Computed values

Gd₂ScInO (P4/mmm, No. 123) by r2SCAN meta-GGA (remark: not the ground state) => density of states N(E) averaged over approximately E_F ± 0.2 eV 0.395 states/eV per atom, spin polarization near the Fermi level 20.58 %, largest on-site spin moment 7.003 μ_B
chalcopyrite LiInTe₂, ε_biax = +2.4% in the (110) plane, all other strains zero by r2SCAN+D3(BJ) => static dielectric constant ε_0 9.2 [experiment: unstrained LiInTe2 (tetragonal, I-42d): static permittivity 7.9]
RuMoCN (Amm2, No. 38) by BEEF-vdW => calculated E_g 0.00 eV
Zn₂SiO₄ (I4̄2m, No. 121) by AM05+U => min. optical phonon freq. at Γ (imag. as negative) 154.2 1/cm, relative permittivity ε_r (electronic contribution, averaged over directions) 3.052, mean long-wavelength refractive index 1.747, signed birefringence (n_ε − n_ω) 0.009 [experiment: Zn2SiO4 (willemite, R-3): refractive index 1.691 (at 589 nm), size of the birefringence 0.03 (at 589 nm)]
Cr₂Mn (Cmcm, No. 63), ε_biax = -0.8% in the (010) plane by r2SCAN+rVV10 => cell volume per atom 10.9 Å3/atom
Zn₂SnSiO₆ (R3, No. 146), ε_biax = +3.6% in the (112̄0) plane, all other strains zero by r2SCAN meta-GGA (remark: without LO-TO splitting) => highest Γ-point phonon frequency 695 1/cm
ZnPbO3 (R32) by r2SCAN+rVV10 => enthalpy of formation -1.25 eV per atom
HfZrIr₄Ga₂ (Cmmm, No. 65) by SevenNet-l3i5 (machine-learned potential) => transverse wave speed c_T in a polycrystalline solid 1.927 km s⁻¹, Θ_D (elastic) 257.2 K
NiAl4Ge (P4/mmm) by GGA-PBEsol => enthalpy of formation -0.25 eV per atom
Rb₂TeCl₄I₂ (I4/m, No. 87), cell parameters taken from Cs₂TeCl₄I₂ by DD-r2SCANH => calculated E_g 3.48 eV
B₃AlN₂As₂ (Cm, No. 8) by HSE06 hybrid DFT => calculated E_g 0.38 eV
LaYHgZn (F4̄3m, No. 216) by HSE06 hybrid DFT => B_0 58 GPa